Computed values

crystal & space group & case & method & remark & result \\
\hline
the gas-phase silylation WO2Cl2 + SiH2Cl2 → WO2(SiHCl2)Cl + HCl & - & - & PW6B95-D3(BJ)//ωB97X-D3(BJ) & not checked against measurements & enthalpy of activation at 298 K (singlet pathway, from separated reactants) 168.0 kJ mol⁻¹ \\
zinc-blende cadmium monosulfide & - & point defect Mn$_{i}$ & r2SCAN & - & r$_{min}$(Mn–S), charge state q = +2 2.44 angstrom \\
product complex of the gas-phase silylation Co(Me-amd)2 + Si2H6 → Co(Me-amd)(SiH3) + SiH3N(C(CH3)(NCH3))(CH3) & - & quartet; Me-amd: N,N'-dimethylacetamidinate & PW6B95-D3(BJ)//ωB97X-D3(BJ) & not checked against measurements & relative enthalpy at 298 K (vs. separated reactants) -31.1 kJ mol⁻¹ \\
ZrO$_{2}$ + 6.25 at.% Ba + 6.25 at.% W (cation basis), orthorhombic Pbca, antipolar & - & zero pressure, one Zr$_{28}$Ba$_{2}$W$_{2}$O$_{64}$ SQS & LDA & not checked against measurements & shortest lattice parameter of the pseudocubic cell 5.038 angstrom; intermediate pseudocubic lattice parameter 5.075 angstrom; longest pseudocubic lattice parameter 5.227 angstrom \\
4H-carborundum & - & Ge$_{Si}$–Ti$_{Si}$ complex, hk configuration on Si sites, total magnetic moment 0 μ_B for q = 0 and 1 μ_B for q = -1 & HISS & the pair isn't bound at some charges; such values missed their lab check & reorganisation energy λ for q = 0, starting at the q = -1 equilibrium geometry 0.45 eV; S (q = 0, from the q = -1 geometry) 5.8; 1D effective phonon energy ħΩ, charge 0, 0/-1 CCD 72 meV; reorganisation energy λ for q = -1, starting at the q = 0 equilibrium geometry 0.44 eV; S (q = -1, from the q = 0 geometry) 5.9; 1D effective phonon energy ħΩ, charge -1, 0/-1 CCD 68 meV \\
Ta$_{2}$Si (ditantalum silicide) & I4/mcm & free-standing wire, 0.45 nm across and running along [100],, 6 atoms per unit cell, composition Ta$_{4}$Si$_{2}$, T = 300 K, transport along the wire axis & PBEsol on rescaled r²SCAN geometries & not checked against measurements & ballistic conductance 2.14 G₀; G$_{ballistic}$/A 1.07 ×10¹⁵ S/m²; (G$_{bal}$/A)/(G$_{bal}$/A)_bulk 2.71; conductivity ratio σ/σ$_{bulk}$ assuming equal, constant relaxation times 3.01 \\
ZrB$_{2}$ (zirconium boride) & P6/mmm & point defect Ga$_{i}$ & PBEsol on r²SCAN geometries & not checked against measurements; may not be converged with the cell's size; it pushes an atom of B off its site & Ga defect formation energy (reference: elemental bulk Ga) 7.94 eV \\
a-InGaO (In:Ga = 3:1) & - & O atom (bonded to 3 In and 1 Ga; 3.56 Å from the defect) at an O vacancy holding two H (charge +2; as one H on metal and a hydroxyl; the missing O was bonded to 3 In and 1 Ga; nearest metals Ga at 2.0 Å, In at 2.1 Å, In at 2.2 Å, In at 2.4 Å and In at 3.6 Å) & HSE06 on r²SCAN geometries & such values missed their lab check; a learned potential made the glass & ¹⁷O C_Q -2.37 MHz \\